Computed values

Q: What does r²SCAN+rVV10 give for the coincidence interface of C54 TiSi2(001) with bcc Ta(110) (matched at 6:15 surface cells, rotated by 10.7°, Ta strained by 1.6% and 0.2%, with a the shortest axis and c the longest) (remark: not checked against measurements; an idealized interface; its electronic or magnetic state is unsure)?
A: The W_sep for cleavage within the TiSi2, interfacial TiSi2 layer left on the interface is 3.46 J/m2.

Q: What does r²SCAN give for the coherent interface of C54 TiSi2(001) with O-terminated α-quartz SiO2(0001) (surface meshes matched 1:1, azimuthal rotation 0.1°, epitaxial strains in SiO2 of -2.9% and -3.4%, Miller indices for a < b < c) (remark: not checked against measurements; an idealized interface; the partner is strained, as a thick film wouldn't be; the bare oxygen-rich face may have a lower form)?
A: The W_sep for cleavage within the TiSi2, interfacial TiSi2 layer left on the interface is 3.26 J/m2.